DFT results

- H⁺ fragment ion production via e⁻ + CHBrI → CBrI + H⁺ + 2e⁻ in the gas phase: ωB97M-V//ωB97X-D3(BJ) (remark: not checked against measurements) thermochemical threshold energy at 0 K 17.29 eV
- gas-phase dissociative ionization e⁻ + GaMe(OMe)2 → GaMe(OMe) + OCH3⁺ (rearranged) + 2 e⁻: r2SCAN-D4//ωB97X-D3(BJ) (remark: not checked against measurements) thermochemical threshold energy at 0 K 11.04 eV
- gas-phase ion-pair formation e⁻ + Ru(CO)3(NCMe) → Ru(CO)3⁻ + MeCN⁺ + e⁻, NCMe: acetonitrile: B2GP-PLYP-D3(BJ)//ωB97X-D3(BJ) (remark: not checked against measurements) thermochemical threshold energy at 0 K 11.66 eV
- dipolar dissociation (DD) channel e⁻ + SeCl(NH2) → Cl⁻ + [Se(NH2)]⁺ + e⁻ (gas phase): ωB97M-V//ωB97X-D3(BJ) (remark: not checked against measurements; spin-contaminated) thermochemical threshold energy at 0 K 7.50 eV
- dipolar dissociation (DD) channel e⁻ + WF2Cl4 → F⁻ + [WFCl4]⁺ + e⁻ (gas phase): ωB97M-V//ωB97X-D3(BJ) (remark: not checked against measurements) thermochemical threshold energy at 0 K 9.25 eV
- gas-phase dissociative electron attachment e⁻ + GeCl4(PMe3) → GeCl4⁻ + PMe3: B2GP-PLYP-D3(BJ)//ωB97X-D3(BJ) (remark: not checked against measurements) thermochemical threshold energy at 0 K -1.37 eV
- the gas-phase dissociative ionization e⁻ + SiF2(OiPr) → SiF(OiPr) + F⁺ + 2 e⁻: ωB97M-V//ωB97X-D3(BJ) (remark: not checked against measurements) thermochemical threshold energy at 0 K 21.73 eV
- gas-phase dipolar dissociation e⁻ + Rh(CO)(PH3) → Rh(PH3)⁻ + CO⁺ + e⁻: r2SCAN-D4//ωB97X-D3(BJ) (remark: not checked against measurements; a ground state's spin is unsure) thermochemical threshold energy at 0 K 15.35 eV